1. rhombohedral Al5As3Sb2 in No. 160, (11-20)-oriented surface, slab thickness = 4.1 Å: r2SCAN theoretical bandgap energy 2.08 eV
2. monoclinic In3Sr2 in No. 12, lead dopant on an indium site (site 1 of 3), 1 out of 18: SevenNet-0 (machine-learned potential) substitution energy -0.07 eV
3. orthorhombic PdPt2Co5 in No. 25, gold dopant on a platinum site (next to 6 Co, 4 Pd and 2 Pt), 1 out of 8: PBEsol a-axis lattice constant 3.695 Å, unit-cell edge length b 3.703 Å, lattice parameter c 7.202 Å, doped-site bond distance d_avg, averaged over the 12 nearest neighbours 2.686 Å, per-atom volume change ΔV/V0 0.445 %
4. orthorhombic Al2Cu2Pt3Ru in No. 69: PBEsol V/N 13.4 Å³/atom